Task: estimate the DFT (r2SCAN) result for a neutral Sc vacancy in MnSc2O4 (Imma).
Answer: vacancy-induced change in total magnetic moment 1 μ_B

Task: estimate the r2SCAN+rVV10 result for a V_In[0] center in Y₂InSe (#166).
Answer: vacancy-induced change in total magnetic moment 0.00 μ_B

Task: estimate the r2SCAN+U result for a neutral O vacancy in MgFeCrO4 (P4122).
Answer: vacancy-induced change in total magnetic moment -2 μ_B

Task: estimate the DFT (r2SCAN) result for a V_Mg[0] center in ErMgAu (#189) (remark: 4f moments left out).
Answer: vacancy-induced change in total magnetic moment 0.00 μ_B

Q: What does DFT (r2SCAN) give for a V_Fe[0] center in Fe₅Ga₂Si (#139)?
A: The vacancy-induced change in total magnetic moment is 2.25 μ_B.

Q: What does DFT (r2SCAN) give for a V_K[0] center in K₂AuBi (#63)?
A: The vacancy-induced change in total magnetic moment is 0.00 μ_B.

Task: estimate the r2SCAN+rVV10 result for a V_Ga[0] center in CuPt-ordered Ga₀.₅Al₀.₅As.
Answer: vacancy-induced change in total magnetic moment 1.18 μ_B

Q: What does DFT (r2SCAN) give for a V_C[0] center in Hf₄TaC₅ (#166)?
A: The vacancy-induced change in total magnetic moment is 0.00 μ_B.